[HSE06] orthorhombic In₂GaAs₃ in Imm2, no. 44: calculated band gap Eg = 0.5 eV
[r²SCAN] monoclinic Sc₂Rh₃Al₉ (3 1 2) in C2/c, no. 15: surface energy γ = 1.9 J/m2
[r²SCAN] monoclinic Ni₄Sn₃ in Pm, no. 6: volume = 16 Å^3/atom
[r2SCAN+U] triclinic Ni₇Co₂O₁₀ in P1̄, no. 2: crystallographic density Dx = 6.50 g/cm3, energy above the convex hull of competing phases = 66 meV/atom
[r²SCAN] orthorhombic BeSiB₂N₄ in Pmn2₁, no. 31: compression modulus = 304 GPa
[r2SCAN+rVV10] tetragonal CsSnI₃ (1 0 0) in P4/mbm, no. 127: surface energy γ = 0.1 J/m2
[r²SCAN] BaTaF6 in R-3: compression modulus = 36 GPa
[r2SCAN+U] Ti3Sn9O16 in C222: net spin moment = 0.0 μB/atom